{"compound": "GdFeNi4", "space_group": "P-6m2", "system": "(10-11) surface, slab: large", "method": "RPBE", "oxygen adsorption energy calculated with the RPBE functional [eV]": -0.87}
{"compound": "Al2SiTe", "space_group": "I-42d, #122", "method": "r²SCANh", "net magnetic moment μ [μ_B/atom]": 0.00}
{"compound": "Sc2Ba2O5", "space_group": "Ima2, #46", "system": "neutral barium vacancy (V_Ba)", "method": "r²SCAN", "remark": "unsure", "net magnetic moment of the vacancy supercell relative to the pristine supercell [Bohr magnetons]": 0.00}
{"compound": "Ag3SbO4", "space_group": "P4122", "system": "(110) surface", "method": "r²SCAN", "E_vac − E_VBM [eV]": 5.71}
{"compound": "Ba3MgIr2O9", "space_group": "P63/mmc", "method": "r²SCAN", "remark": "the magnetic order is undecided", "maximum local magnetic moment [Bohr magnetons]": 0.79, "saturation magnetisation μ_0M_s [T]": 0.23, "absolute DOS spin polarization at E_F [%]": 99}
{"compound": "Ga2Na2GeS6(101) surface", "space_group": "Fdd2, #43", "method": "r²SCAN", "surface formation energy [J m⁻²]": 0.39}
{"compound": "Zr4BN2", "space_group": "C2/m, #12", "method": "r²SCAN+rVV10", "volumetric mass density [g/cc]": 6.51, "E_compound − E_competing phases [meV/atom]": 67, "E_coh [eV per atom]": 7.07, "N(E_F) [per eV per atom]": 0.33}
{"compound": "Bi3CaBa(110) surface", "space_group": "Pnna, #52", "method": "r²SCAN", "non-dissociative NH3 adsorption energy with the r2SCAN functional [eV]": -0.86}
{"compound": "NiGa15Bi8P8", "space_group": "C2", "method": "r²SCAN+rVV10", "net magnetic moment μ [μ_B/atom]": 0.00}
{"compound": "LiGe3SbTe5", "space_group": "R3m, #160", "method": "r²SCAN+rVV10", "average volume per atom [Å3/atom]": 27.4}
{"compound": "AlGaNiO4", "space_group": "P4_122, #91", "method": "r²SCAN", "maximum local magnetic moment [Bohr magnetons]": 1.63, "saturation magnetisation μ_0M_s [T]": 0.00, "E(lowest non-FM order) − E(FM) [meV per magnetic atom]": -5}
{"compound": "IrIn36Te18Se17", "space_group": "P3m1, #156", "method": "r²SCAN+rVV10", "formation energy from the elements [eV per atom]": -0.48}